formula & space group & theory & lowest optical phonon at the zone centre (negative if imaginary) [cm⁻¹] \\
\hline
AgCuAl2 & P3m1 & PET-MAD-S 1.6 (machine-learned potential) & 75.02 \\